Task: estimate the TASK result for Ga vacancy near the pseudomorphic Al₀.₅Ga₀.₅N/GaN(0001) interface (depth 6.2 Å in GaN, interface 1 = Ga-polar (0001) GaN meeting Al₀.₅Ga₀.₅N, 4 N nearest neighbours) (remark: one site in one model; a metastable level in HSE06; the defect moves or rebonds away from this site; the same calculation in HSE06 missed its lab check).
Answer: (+3/+2) charge transition level above the VBM of GaN 0.45 eV

Q: What does r²SCAN+rVV10//rev-vdW-DF2 give for the reaction SiH3N(CH3)2* → N(CH3)2* + SiH3* on Si-terminated tetragonal MoSi2(112) precovered with 3.6 (Cp) per nm² (in-plane cell area 1.65 nm²) (remark: the same calculation in rev-vdW-DF2 missed its lab check on clean surfaces' barriers; the layer rearranges into a higher form than its reference, and a lower one may exist; the search may have missed a lower arrangement of the layer)?
A: The ETS − EIS, with the adsorbed reactant as initial state is 1.47 eV and the transition-state level on the energy profile, with the gas-phase reactant as zero is 1.03 eV.

Task: estimate the ωB97X-D3(BJ) result for the gas-phase protolysis HfI4 + CH3CH2OH → Hf(CH3CH2O)I3 + HI.
Answer: ΔS‡ (298 K, 1 bar, singlet path, vs. separated reactants) -153.8 J/(mol K) and zero-point vibrational energy contribution to the enthalpy of activation from separated reactants along the singlet path -13.1 kJ mol⁻¹

Task: estimate the HSE06 hybrid DFT result for Sb substituting for Hf in hafnon (HfSiO₄) (N↑ − N↓ equivalent to 1 μB at q = 0 and 0 μB at q = -1) (remark: one charge is never the lowest (negative U); such energies were too low in their lab check).
Answer: Eem for electron capture at q = 0 (vertical, if radiative) 2.87 eV, vertical optical ionization energy, electron to the conduction band, initial charge state -1 5.22 eV, classical (Franck-Condon) emission energy for radiative hole capture at charge -1 2.03 eV and vertical photoionization energy for hole emission from charge state 0 4.37 eV